HSE06 run on tetragonal Au2SrO4 (I41/a) finished: calculated energy band gap = 3.3 eV
r²SCAN+rVV10 run on BaAl2Te4 (Cccm) finished: shear modulus μ = 16 GPa, modulus of elasticity = 40 GPa